Computed values

the Bethe-Salpeter equation (on r2SCAN's bands) gives monoclinic potassamide (P2_1/m, monoclinic) a BSE binding energy of the lowest singlet exciton of 0.977 eV, an energy separation from S1 to the first bright excitonic state of 0.000 meV, an energy spacing from the lowest singlet exciton (S1) to the first nondark one of 0.000 meV, a total oscillator strength density of the lowest-lying bright exciton of 1.33 per nm³, an oscillator strength f of the lowest-energy bright exciton, maximized over light polarization of 4.0 per nm³ and an exciton singlet–triplet splitting of 261.7 meV.
the Bethe-Salpeter equation (on r2SCAN's bands) gives orthorhombic KLuBeS3 (Cmcm, orthorhombic) a BSE binding energy of the lowest singlet exciton of 0.493 eV, an energy separation from S1 to the first bright excitonic state of 0.000 meV, an energy spacing from the lowest singlet exciton (S1) to the first nondark one of 0.000 meV, a total oscillator strength density of the lowest-lying bright exciton of 0.75 per nm³, an oscillator strength f of the lowest-energy bright exciton, maximized over light polarization of 2.2 per nm³ and an exciton singlet–triplet splitting of 87.2 meV.